DFT results

We ran r2SCAN+rVV10 on Nb4SiTe4 (Pbam) and found that its Nb 4d orbital occupancy per atom is 4.3, its E<sub>F</sub>-referenced center of mass of the occupied Nb 4d partial DOS is -2.31 eV, its Si 3p orbital occupancy per atom is 2.7, its Te 5s orbital occupancy per atom is 1.8, its E<sub>F</sub>-referenced center of mass of the occupied Te 5s partial DOS is -11.10 eV and its Te 5p orbital occupancy per atom is 4.2.
When Sc<sub>4</sub>AuAsSe<sub>2</sub> (P2/m) is calculated with DFT-r2SCAN, the Sc 3d orbital occupancy per atom is 1.9, the E<sub>F</sub>-referenced center of mass of the occupied Sc 3d partial DOS is -2.70 eV, the Au 5d orbital occupancy per atom is 9.6, the E<sub>F</sub>-referenced center of mass of the occupied Au 5d partial DOS is -5.38 eV, the As 4s orbital occupancy per atom is 1.6 and the E<sub>F</sub>-referenced center of mass of the occupied As 4s partial DOS is -11.39 eV.
We ran DFT-r2SCAN on the Y-Cu-Ga compound Y<sub>3</sub>CuGa<sub>12</sub> (P4/mmm) and found that its Ga 4p orbital occupancy per atom is 2.0 and its E<sub>F</sub>-referenced center of mass of the occupied Ga 4p partial DOS is -3.59 eV.
When KNp(AsO<sub>4</sub>)<sub>2</sub> (C2/m) is calculated with r2SCAN+U, the K 3p orbital occupancy per atom is 6.0, the centre of gravity of the occupied K 3p states with respect to the top of the valence band is -11.01 eV, the Np 6d orbital occupancy per atom is 1.5, the centre of gravity of the occupied Np 6d states with respect to the top of the valence band is -3.97 eV, the Np 5f orbital occupancy per atom is 3.5 and the centre of gravity of the occupied Np 5f states with respect to the top of the valence band is -1.43 eV.